First-principles data

| Formula | Symmetry | Functional | Volume per atom [Å³ per atom] |
|---|---|---|---|
| CdZnGe₂As₄ | P1 | MACE-MPA-0 (machine-learned potential) | 24.9 |
| Zn₂MgSSe₂ | I4̄m2 | r²SCAN | 22.7 |
| Al₄GaAs₂Sb₃ | Cm | r²SCAN | 26.7 |
| Sn₄S₃Se₃Te₂ | Pm | rev-vdW-DF2 | 26.4 |
| Cu₃Ti₃Ta | P6mm | r²SCAN+SOC | 14.6 |
| Cs2SnPbSe6 | P1 | GGA-PBEsol | 35.0 |
| Cu2CdSiSe2Te2 | P1 | HSE | 25.4 |
| Sn₂RuLa₅ | Pbam | PET-OMat-S (machine-learned potential) | 32.2 |